Calculated properties

When Ti2MoIr3Ga3 [P63/mmc] (no spin) is calculated with GGA-PBE, the incompressibility is 191 GPa.
When KCaCo4As4 [P4/mmm] (no spin) is calculated with r²SCAN, the incompressibility is 65 GPa.